DFT results

With r2SCAN-D4/SMD//B3LYP-D4, we obtain for nucleophilic cleavage of the Si–O bond of Si(OH)₃–OTi(OH)₃, a molecular model of titanium silicate, by the F⁻ ion in water (3 additional explicit H₂O, etchant at 1 mol L⁻¹, associative reaction path) (remark: this method missed its lab check; the change with temperature is unreliable; the metal has fewer neighbors than in many solids, so may react far more easily than its film; the metal may hold too few waters; forms with a further bridge, which can be much lower, were left out) a log10 of the per-bond transition state theory rate in s⁻¹ at 80 °C in 1 M etchant of 5.3. Calculations on the aqueous cleavage of the Si-O bond of Si(OH)-O at a corner of the cube Si8O12, whose other corners bear H (a cluster model of SiO2) by F⁻ (3 additional explicit H₂O, etchant at 1 mol L⁻¹, associative reaction path) with r2SCAN-D4/SMD//B3LYP-D4 (remark: this method missed its lab check; the change with temperature is unreliable; B3LYP-D4 and ωB97M-V disagree, so the saddle may be misplaced) yield a log10 of the per-bond transition state theory rate in s⁻¹ at 80 °C in 1 M etchant of -5.5.